DFT results

| compound | symmetry | case | functional | remark | defect formation enthalpy ΔHf [eV] |
|---|---|---|---|---|---|
| TiCrAl6 | P4/mmm, No. 123 | neutral V_{Al} (next to 8 Al and 4 Ti), 32-atom supercell, referenced to the pure elements | r2SCAN | doubtful: it includes the strain energy of another functional's geometry | 2.24 |
| Zr5Sn3Si | P63/mcm, No. 193 | neutral Sn_{Si}, 36-atom supercell, referenced to the pure elements | LDA | doubtful: it includes the strain energy of another functional's geometry | 1.03 |
| ScHfCu | I4mm, No. 107 | neutral Hf_{i}, 27-atom supercell, referenced to the pure elements | HSE06 | doubtful: it includes the strain energy of another functional's geometry | 3.20 |
| ZrCuAl2 | P4/mmm, No. 123 | neutral C_{i}, 32-atom supercell, referenced to the pure elements | PBEsol | - | 0.72 |
| Li10N3Br | P-6m2, No. 187 | neutral Xe_{i}, 28-atom supercell, referenced to the pure elements | MS2 | - | 3.79 |
| LaNiRhSn2 | P4/nmm, No. 129 | neutral V_{Ni}, 30-atom supercell, referenced to the pure elements | r2SCAN | - | 0.81 |
| Y4SiSbTe2 | P2/m, No. 10 | neutral Si_{i}, 32-atom supercell, referenced to the pure elements | r2SCAN+rVV10+SOC | doubtful: it includes the strain energy of another functional's geometry | 2.16 |
| ordered Sn0.75Ge0.25O2 | Cm, No. 8 | neutral Ge_{Sn} (site 3 of 3), 36-atom supercell, referenced to the pure elements | HSE06 | - | 0.20 |